Calculated properties

According to r²SCAN, Rb2PdAs2 [Cmcm] has a ΔEf of -0.62 eV atom⁻¹.